DFT results

## O vacancy with 2 added H atoms near the amorphous Al2O3/bixbyite In2O3(001) interface, distance to interface 1: 0.0 Å, bixbyite In2O3 side
DFT (r2SCAN) results
remark: one site in one model; not checked against measurements
binding energy (positive if bound) relative to 2 separate atoms of interstitial H 7.3 Å into the bixbyite In2O3 (Fermi level at mid-gap of bixbyite In2O3): -0.89 eV
binding energy (positive if bound) relative to 2 separate atoms of interstitial H 7.3 Å into the bixbyite In2O3 (Fermi level at the CBM of bixbyite In2O3): 0.40 eV